Simulation summary

Within EAM (force field), intermetallic Ag<sub>2</sub>Au<sub>6</sub>Al (space group #71) (remark: doubtful: the cell and its end members may not have kept one structure) is found to have an Ag<sub>8</sub>Al–Au<sub>8</sub>Al mixing energy (I4/mmm endmembers as reference) of -5.853 meV per atom.